Within PBEsol + Boltzmann transport, cubic Laves phase Al2La [Fd-3m] (remark: the same calculation in r2SCAN missed its lab check) is found to have a phonon-limited resistivity at 295 K of 49.9 μΩ cm and a phonon-limited resistivity at 373 K of 63.5 μΩ cm.